{"compound": "hexagonal La2O3", "space_group": "P-3m1", "system": "Sc migration by the vacancy mechanism, path: the lowest for long-range travel within one plane, on La's site, paired with a vacancy of La, charge -3", "method": "DD-r²SCAN", "remark": "not checked against measurements", "migration energy [eV]": 1.86}
{"compound": "B atom inserted into amorphous Ta75Si25", "system": "relaxation started from the biggest holes in the network, averaged over sites", "method": "PBEsol on r²SCAN geometries", "remark": "not checked against measurements; a learned potential made the glass", "solution energy with bulk boron as the reference state [eV]": -0.74}
{"compound": "clean anatase TiO2(101)", "system": "surface Ti atom (bonded to 5 O, and to Cl of the adsorbate; 0.6 Å below the adsorbate-free surface's top heavy atom) beside reacted SiCl4 (split into Cl3Si (on O and Ti) and Cl (on Ti)), surface concentration Γ = 0.86 nm⁻²", "method": "r²SCAN ΔSCF on r²SCAN+rVV10 geometries", "remark": "its lab check passed, but had no case like this; its calibration, in a metal, may not carry over; other products may be lower; less sure for a transition metal in a compound", "binding energy E_b of the titanium 2p3/2 level with respect to the vacuum level of the surface without adsorbates (calibrated to one measured line) [eV]": 463.57}
{"compound": "Ti(OiPr)4 adsorbed on amorphous Al2O3 with 7.2 F per nm²", "system": "coverage 0.45 per nm², intact", "method": "r²SCAN+rVV10", "remark": "not checked against measurements; one small patch, and a learned potential made the glass; the surface is metastable, as it has a lower form; a bond of the surface opens", "adsorbate binding energy E_b (more negative = stronger binding) [eV]": -2.97}
{"compound": "conversion of surface-bound NH3 to surface-bound NH2 and one H adatom on Ru(10-15) with acac preadsorbed at an areal density of 1.8 nm⁻²", "system": "1.69 nm² cell, acac: acetylacetonate", "method": "rev-vdW-DF2", "remark": "this method missed its lab check on clean surfaces' barriers", "E_a from the adsorbed reactant [eV]": 1.16, "E_a of the reverse step, with the products adsorbed apart as the reference [eV]": 1.47}
{"compound": "α-cristobalite SiO2(101) with a single-silanol density of 4.9 nm⁻²", "system": "band of the Zr-O stretch of OH bonded to Zr (mixed with the motion of the slab's own bonds; one mode per cell) at the reacting site after the step Zr-O-H* + HfCl4 → Zr-O-HfCl3* + HCl (earlier: ZrCl4 binds at O-H and loses Cl as HCl, then H2O replaces the grafted group's Cl with OH, releasing HCl (three times)), slab model with a cell area of 1.6 nm²", "method": "r²SCAN+rVV10", "remark": "the product may have lower forms; less sure, as it couples to atoms that were held", "band composition (share of the assigned motion) [%]": 49}
{"compound": "layered hexagonal (held flat) Al0.75Sc0.25N with O on 6.25% of the anion sites and compensating vacancies on 2.08% of the cation sites", "system": "clamped to the wurtzite phase's (0001) plane at +3% biaxial strain, one quasi-random Al35Sc12N45O3 cell", "method": "HSE06 on r²SCAN+rVV10 geometries", "remark": "not checked against measurements", "valence-band edge referenced to that of the wurtzite film, with anion-site alignment [eV]": 0.89, "conduction band offset (this phase's CBM minus the wurtzite film's, aligned on the anions) [eV]": -0.24}
{"compound": "hydrogen outdiffusion at the platinum (111) surface", "system": "10.6 atoms of H per nm² adsorbed (5 per cell), weakest-bound atom's move from its most favourable site 2.15–4.3 Å below the surface to its most favourable site at most 2.15 Å below, the others remaining on the surface, no tunnelling contribution", "method": "RPBE + harmonic transition-state theory on rescaled rev-vdW-DF2 geometries and vibrations", "remark": "not checked against measurements", "lg(k/s⁻¹) at 200 °C": 12.3, "lg(k/s⁻¹) at 300 °C": 12.5, "lg(k/s⁻¹) at 400 °C": 12.6}
{"compound": "a-In–Ga–Zn–O with cation ratio In:Ga:Zn = 1:2:1", "system": "O atom (bonded to 3 Ga at 1.89 to 1.92 Å), melt-quench model no. 5, without defects", "method": "HSE06 on r²SCAN geometries", "remark": "such values missed their lab check; a learned potential made the glass", "¹⁷O QCC (C_Q) [MHz]": 6.03}
{"compound": "W2N", "space_group": "I41/amd", "system": "Cr on W's site", "method": "r2SCAN", "Bader charge on Cr [e]": 0.95, "Cr site moment, m(Cr) [μB]": 2.32, "relaxation volume [Å³]": -1.3, "shortest chromium-nitrogen distance [Å]": 2.02}
{"compound": "Si(110) surface with all other sites capped by H", "system": "band of the umbrella of GeH3 bonded to Ge (2 modes per cell) at the reacting site after the step Ge2H6(g) → GeH3* + GeH3* (at two bonded surface atoms (bare Ge and bare Ge)), slab model with a cell area of 1.3 nm²", "method": "PBEsol", "remark": "not checked against measurements; the product may have lower forms", "IR intensity per cell with the field normal to the surface [km/mol]": 110}
{"compound": "isolated slab with 6 metal-atom layers built from bulk P21/c ZrO2 in the (-111) orientation", "system": "with 2 H2O taken up on each face, doped with 1 Al for Zr and 1 interstitial H per 44 Å² cell, dopants in the outermost cation layer", "method": "r²SCAN+rVV10", "remark": "not checked against measurements", "average bond-vector distortion on doping, cation layer 1 counted from the dopant side [Å]": 0.34, "average bond-vector distortion on doping, cation layer 2 counted from the dopant side [Å]": 0.12, "average bond-vector distortion on doping, cation layer 3 counted from the dopant side [Å]": 0.05, "average bond-vector distortion on doping, cation layer 4 counted from the dopant side [Å]": 0.03, "average bond-vector distortion on doping, cation layer 5 counted from the dopant side [Å]": 0.01, "average bond-vector distortion on doping, cation layer 6 counted from the dopant side [Å]": 0.01}
{"compound": "zircon-type hafnium silicate", "system": "Sn(Hf) defect, charge -1, spin 1/2, about D2d symmetry, nucleus: Hf with 8 O at 2.08 to 2.27 Å, 6.59 Å from the atom with the most spin, mean of 4 alike", "method": "r²SCAN on HSE06 geometries", "remark": "this charge is never the stable one; the isotropic part lacks core polarization", "isotropic component of the ¹⁷⁷Hf hyperfine tensor [MHz]": 3.15, "¹⁷⁷Hf anisotropic hyperfine parameter b (A∥ = a + 2b) [MHz]": 0.16}
{"compound": "tungsten carbide (WC)", "space_group": "P-6m2", "system": "suspended (0001)-oriented film, 0.71 nm in thickness,, 5 atomic layers, W-terminated on both sides, ordered O adlayer of 6.8 atoms/nm² on the top surface, T = 300 K, transport along [11-20]", "method": "RPBE on rescaled r²SCAN geometries", "remark": "not checked against measurements", "ballistic conductance per unit width at E − E_F = -0.2 eV [G₀/nm]": 5.24, "ballistic conductance per unit width at E − E_F = -0.1 eV [G₀/nm]": 4.60, "ballistic conductance per unit width at E − E_F = +0.1 eV [G₀/nm]": 4.25, "ballistic conductance per unit width at E − E_F = +0.2 eV [G₀/nm]": 3.96}
{"compound": "transition state for diffusion of S into the Si-terminated MnP-type RhSi(011) surface", "system": "b < a < c convention, S at 1.3 atoms/nm², between its ground-state site within 2.15 Å and that between 2.15 and 4.3 Å deep", "method": "rev-vdW-DF2", "remark": "a whole plane shifted sideways, so it may depend on the slab's size; the saddle leads to a state with a displaced host atom", "height h of S above the top atoms of the bare surface [Å]": -3.81, "nearest-neighbor S–Si distance [Å]": 2.16, "nearest-neighbor S–Rh distance [Å]": 2.25, "Bader charge on S [e]": -0.80}
{"compound": "beta-gallium oxide", "system": "S(O)-Va(Ga), Ga site: 4-fold O coordination, mean distance 1.84 Å, O site: 3-fold Ga coordination, mean distance 1.87 Å, net moment 1 μB (q = +2) and 0 μB (q = +1), metastable geometry for q = +1", "method": "HSE06 + one-dimensional multiphonon theory", "remark": "it has rearranged away from the named sites; one charge is never the lowest (negative U); the same atoms are lower as another defect; near or past the s-wave limit, so it only shows fast capture; such values missed their lab check badly, and real capture can be far faster", "σ_n (direct multiphonon, 300 K, q = +2) [cm²]": 2.3e-12, "σ_n (direct multiphonon, 150 K, q = +2) [cm²]": 5.3e-12, "σ_n (direct multiphonon, 450 K, q = +2) [cm²]": 1.4e-12, "nonradiative electron capture coefficient at 300 K, direct multiphonon emission, for a center initially in charge state +2 [cm³/s]": 5.2e-05, "activation energy of the electron capture cross-section near 300 K, charge state +2 [eV]": -0.03}
{"compound": "polar orthorhombic ZrO2 with Sn substituting for 6.25% of the cations", "system": "(001) epitaxial film, -2% biaxial strain, alloy modeled by one Zr30Sn2O64 SQS", "method": "r2SCAN", "remark": "not checked against measurements", "direction-averaged clamped-strain static permittivity": 23.7, "static dielectric constant normal to the film at fixed strain": 26.7, "mean high-frequency relative permittivity": 5.02, "static dielectric constant along the long a axis at fixed strain": 20.2, "ε_b at fixed strain (static)": 24.4, "static relative permittivity ε_r along the polar c-axis at constant strain": 26.7}
{"compound": "reaction Sc(Cp)* → Sc(cyclo[CCHCHCHCH])* + H* on Al/Sc-terminated Al3Sc(111) precovered with 6.9 Sc per nm²", "system": "periodic surface cell of 1.16 square nanometres", "method": "rev-vdW-DF2", "TS C···H distance (bond cleavage) [Å]": 1.49, "transition-state imaginary-mode wavenumber with immobile slab atoms, sign dropped [cm^-1]": 1036, "q_ads(TS), net Bader charge [e]": -1.55, "zero-point energy contribution to the forward activation barrier [eV]": -0.30}
{"compound": "vitreous GeSe2", "system": "one CH4 molecule, at the minimum-energy site of one simulation cell, centre 3.45 Å from the closest atom of the guest-free glass, closest contact H···Se = 2.98 Å", "method": "r²SCAN+rVV10", "remark": "not checked against measurements; a learned potential made the glass", "solution energy (relative to the free gas, negative if bound) [eV]": -0.29, "zero-point energy correction to the solution energy [eV]": 0.03}
{"compound": "amorphous In-Zn-O with In:Zn = 1:5", "system": "Zn atom (bonded to 4 O; 3.98 Å from the defect) at an O vacancy with one H 3.5 Å away (charge -1; as H on metal; the missing O was bonded to 1 In and 3 Zn; the metals nearest to the vacant site are In at 1.6 Å, Zn at 1.9 Å, Zn at 2.6 Å, Zn at 2.6 Å and Zn at 3.0 Å)", "method": "r2SCAN", "remark": "such values missed their lab check; a learned potential made the glass; metals trap two of the electrons, and in HSE06 such forms are almost never as stable as charge +1; includes a lasting rearrangement of the glass", "⁶⁷Zn quadrupole coupling constant (C_Q) [MHz]": 44.8, "EFG asymmetry parameter η": 0.29}
{"compound": "ordered Hf0.5Zr0.5O2", "space_group": "Pc", "system": "Y(Hf) defect, polar orthorhombic phase, Hf and Zr in alternate (001) planes, charge 0, spin 1/2, about C1 symmetry, nucleus: O with 1 Hf at 2.02 Å, 1 Zr at 2.14 Å and 1 Y at 2.43 Å, 2.36 Å from the atom with the most spin", "method": "r²SCAN on HSE06 geometries", "remark": "a lower, rearranged state exists; the defect's images may have set the spin's place", "¹⁷O quadrupolar coupling constant C_Q [MHz]": -5.08, "net unpaired spin inside the atomic Voronoi polyhedron [electrons]": 0.326}
{"compound": "Co(CH2CHCH2)(CO)3* → Co(CH2CHCH2)(CO)2* + CO* on H-precovered, Si-terminated CoSi2(111) (8.1 H/nm²)", "system": "periodic surface cell of 1.49 square nanometres", "method": "harmonic transition-state theory on optB88-vdW//rev-vdW-DF2", "remark": "the same calculation in rev-vdW-DF2 missed its lab check on clean surfaces' barriers; the layer has a lower arrangement that the search missed; may be too fast, as any rise to the separated fragments isn't counted", "log10(k_f/s⁻¹) at 200 °C": 10.7, "log10(k_f/s⁻¹) at 300 °C": 11.1, "log10(k_f/s⁻¹) at 400 °C": 11.4}
{"compound": "a-In–Ga–Zn–O with cation ratio In:Ga:Zn = 2:3:1", "system": "Zn atom (neighbours O at 1.85, 1.93 and 2.28 Å; H at 1.64 Å; nearest metal Zn at 2.63 Å; 1.64 Å from the defect) at an O vacancy holding one H (charge -1; as H on metal; the missing O was bonded to 1 In, 1 Ga and 2 Zn; nearest metals Zn at 1.8 Å, Zn at 1.9 Å, Ga at 2.1 Å, In at 2.4 Å and In at 3.4 Å)", "method": "LAK on r²SCAN geometries", "remark": "such values missed their lab check; a learned potential made the glass; metals trap two of the electrons, and in HSE06 such forms are almost never as stable as charge +1", "⁶⁷Zn quadrupole coupling constant (C_Q) [MHz]": 37.4, "EFG asymmetry parameter η": 0.67}
{"compound": "otherwise uncovered (10-10) surface of InN", "system": "reaction In(CH3)2* → InCH3* + CH3* (decomposition of an adsorbed fragment; the group's CH3 moves to a surface In atom that is three or more bonds from its site, and its In atom bonds to a surface N atom that is two bonds from its site) at two bonded surface atoms (In-H and N-In(CH3)2), 1.61 nm² simulation cell", "method": "rev-vdW-DF2//r²SCAN+rVV10", "remark": "r2SCAN+rVV10 missed its lab check on barriers; the surface rearranged as it relaxed", "barrier height with respect to the start of the path [eV]": 0.23, "reverse barrier [eV]": 0.43}
{"compound": "gas-phase ligand exchange Ni(EtCp)2 + Al(CH3)3 → Ni(EtCp)(CH3) + Al(EtCp)(CH3)2", "method": "ωB97X-D3(BJ)", "bond length r(Ni–C) (reactant 1, reacting bond) [Å]": 2.18, "Mayer bond order (MBO) of the reactive Ni–C bond in the first reactant": 1.85, "first reactant's Hirshfeld charge on nickel [e]": 0.22, "Al–C interatomic distance for the bond undergoing reaction in the second reactant [Å]": 1.96, "Mayer bond order in reactant 2 of the Al–C bond involved in the reaction": 1.05, "Hirshfeld charge at the Al center of the second reactant [e]": 0.59}
{"compound": "C on As's site with added H near the interface of Al2O3 on As-terminated In0.5Ga0.5As(001)", "system": "3.8 Å into the In0.5Ga0.5As from interface 1, the upper As-terminated (001) face of In0.5Ga0.5As against Al2O3", "method": "HSE06", "remark": "one site in one model; one charge is only metastable; this method missed its lab check", "0/-1 trap level above the In0.5Ga0.5As valence band edge [eV]": 1.12, "0/-2 trap level above the In0.5Ga0.5As valence band edge [eV]": 1.00, "-1/-2 trap level above the In0.5Ga0.5As valence band edge [eV]": 0.88}
{"compound": "reaction CH3C(O)OOH + GeH(GeH3)(SiH3)2 → CH3COOH + Ge(OH)(GeH3)(SiH3)2 in aqueous solution", "system": "undissociated solutes at 1 mol L⁻¹ in pure water, no explicit solvent molecules", "method": "PBE0-D3(BJ)/SMD//B3LYP-D4", "remark": "checked against only a few measurements", "Gibbs free energy of reaction at 25 °C [kJ mol⁻¹]": -340.3}
{"compound": "SiH3CH3* → CH3* + SiH3* on the Co/Si-terminated CoSi(100) surface with 20.5 preadsorbed Co atoms/nm²", "system": "periodic surface cell of 1.17 square nanometres", "method": "harmonic transition-state theory on r²SCAN+rVV10//rev-vdW-DF2", "remark": "the same calculation in rev-vdW-DF2 missed its lab check on clean surfaces' barriers; the energy of spin polarization is rev-vdW-DF2's; the path may rise further; only an estimate, as no saddle converged; the slab's lower magnetic state isn't used; further bonds break past the saddle", "base-10 logarithm of the reactive sticking coefficient at 300 °C": 0.0}
{"compound": "CH3OH adsorbate on a Si/Ti-terminated (131) slab of C54-type TiSi2 (bulk axes a < b < c)", "method": "rev-vdW-DF2", "remark": "this method missed its lab check on binding energies", "adsorption Gibbs free energy ΔG_ads(T, p) at T = 200 °C and p = 10 Pa, harmonic approximation [eV]": -0.14, "adsorption Gibbs free energy ΔG_ads(T, p) at T = 300 °C and p = 10 Pa, harmonic approximation [eV]": 0.10, "adsorption Gibbs free energy ΔG_ads(T, p) at T = 400 °C and p = 10 Pa, harmonic approximation [eV]": 0.33}
{"compound": "gas-phase ion-pair formation e⁻ + PMe2(NEtMe) → PMe2⁻ + NEtMe⁺ (rearranged) + e⁻", "method": "CCSD(T)//ωB97X-D3(BJ)", "remark": "not checked against measurements", "thermodynamic threshold (T = 0 K) [eV]": 7.58}
{"compound": "monoclinic (P21/c) Hf0.5Zr0.5O2 with Al on 9.38% of the cation sites and V on 9.38% of the cation sites", "system": "stress-free, one quasi-random Hf13Zr13Al3V3O64 cell", "method": "LDA", "direction-averaged clamped-strain static permittivity": 21.0, "smallest principal static relative permittivity, strain-clamped": 16.3, "middle principal static relative permittivity at fixed strain": 22.4, "maximum principal static dielectric constant, strain-clamped": 24.1}
{"compound": "an extra Ni atom in amorphous SiO2 of ordinary density, built by bond switching", "system": "charge -1, Fermi level at mid-gap, mean over cells' lowest sites", "method": "DD-PBE0 on r²SCAN geometries", "remark": "not checked against measurements; the glass is a bond-switching model", "solution energy with a gas-phase Ni atom as reference [eV]": 2.15}